| formula | symmetry | case | theory | remark | result |
|---|---|---|---|---|---|
| Zn2CuAs2O6 | Pbam | temperature: 300 | Boltzmann equation in r²SCAN+U | without scattering by spins | κl,avg (300 K, phonon BTE, r2SCAN+U) 1.61 W/(m·K); smallest principal value of the lattice thermal conductivity tensor at 300 K from the Boltzmann transport equation with r²SCAN+U 1.40 W/(m·K); κ_lat anisotropy ratio (max/min) at 300 K from BTE calculations using r2SCAN with a Hubbard U correction 1.33 |
| CrNbO4 | P2/c | - | PBEsol+U | - | electronic part of the relative permittivity (εel) 6.73; lowest zone-centre optical mode frequency 139 cm⁻¹; highest zone-centre phonon wavenumber with the longitudinal-optical (LO) correction 799 cm⁻¹; birefringence Δn at zero frequency 1.65; ω_min of the polar optical modes 197 cm⁻¹ |
| AuCaSrSb | P4/nmm | (201) surface plane | r2SCAN | - | surface energy σ 0.57 J/m2 |
| ZnSb2 | Pna21 | - | strained cells' levels (r²SCAN, without spin-orbit coupling) | - | CBM deformation potential E_def 1.6 eV |
| Ta3SbS6 | P6322 | - | r2SCAN | - | net spin moment 0.00 μ_B/atom |
| lanthanum nitride (LaN) | R3m | (11-20) surface plane | r²SCAN+rVV10 | - | surface energy σ 1.14 J/m2 |
| magnesium aluminate spinel | - | - | r2SCAN | - | net spin moment 0.00 μ_B/atom |
| Sc4Ga4Ti7GeNb4Sb4O48 | Cm | - | r2SCAN | - | compression modulus 200 GPa |
| IrYO5 | C2/c | - | r²SCAN, from the optical spectrum | - | free-carrier plasma energy 1.38 eV |
| NaInSn3Ge2 | P21212 | temperature: 300, bands: hse06, carriers: electrons, doping: 19 | strained cells' stresses (r²SCAN) | - | AMSET input longitudinal modulus 75 GPa |
| LiCuO2 | C2/m | - | r²SCAN+U with the gap of HSE06, with independent particles | - | Im(ñ) of the film at 365 nm 0.49; optical constant n of the film at a wavelength of 365 nm 3.11 |
| MoTi7N8 | Fm-3m | - | r2SCAN | - | ΔE vs. competing phases 29 meV atom⁻¹; D(EF) 0.40 per eV per atom |
| Pd3CuZn4 | P4/mmm | no spin | r2SCAN | - | E_form -0.46 eV/atom |
| Ta4Cu2O11 | C2221 | - | r²SCAN+U | - | shear modulus μ 39 GPa; modulus of elasticity in tension 108 GPa |
| Cu4SnP10 | R3m | temperature: 600, bands: hse06, carriers: electrons, doping: 19 | AMSET without the carriers' screening of phonons (r²SCAN's bands fitted to HSE06's, with spin-orbit coupling) | - | thermoelectric power from AMSET for 10¹⁹ electrons/cm³ at 600 K -273 μV K⁻¹; (S²σ)_max (n-type, T = 600 K, AMSET) 52.7 μW/(cm K²); n-type PF_max at 600 K (AMSET, best axis) 66.7 μW/(cm K²); ratio of the maximum n-type power factor along the best axis to the worst-axis power factor at the same carrier concentration (AMSET, 600 K) 2.5; peak n-type ZT at 600 K with an assumed lattice thermal conductivity 1.07 |
| Mg3AuGa3 | C2/m | - | r2SCAN | - | E_form -0.28 eV/atom |